First-principles data

BaPdAs (P6̄m2) was studied in r2SCAN+rVV10, where its volume equals 26 Å³ per atom.
Within r²SCAN, Ga₄SiP₂S (I4̄) is found to have a ρ of 3.98 g/cm³, an energy above the convex hull of competing phases of 36 meV/atom and a cohesive energy of 3.64 eV atom⁻¹.